Simulation summary

- Mo$_2$Sc (space group P6$_3$/mmc): r²SCAN average net Bader charge per Sc atom 1.51 e, average net Bader charge per Mo atom -0.75 e
- Pu$_2$AcRb$_3$Te$_6$ (space group C2/m): r2SCAN+rVV10 calculated min. direct gap 0.47 eV, calculated E$_g$ (with SOC) 0.45 eV